Calculated properties

At the r2SCAN+SOC level, Hf2TaNb3N6 (space group R32) shows a density of states within about 0.4 eV of the Fermi level of 0.309 states/eV per atom.
According to BLYP, TiIrRh2 (space group P4/mmm) has a density of states within about 0.4 eV of the Fermi level of 0.839 states/eV per atom.
According to HSE06 hybrid DFT, IrPt3Si8 (space group Pm-3m) has a density of states within about 0.4 eV of the Fermi level of 0.112 states/eV per atom.
According to PBEsol+SOC, CdCu2ZnO4 (space group P-42m) has a density of states within about 0.4 eV of the Fermi level of 0.353 states/eV per atom, a largest spin moment on one atom of 0.562 μB and a largest orbital moment on one atom, in size of 0.100 μB.